[r2SCAN meta-GGA] Sr2AuZn in Amm2: wavelength (dip in reflectance) = 410 nm, reflectance (dip in reflectance) = 39 %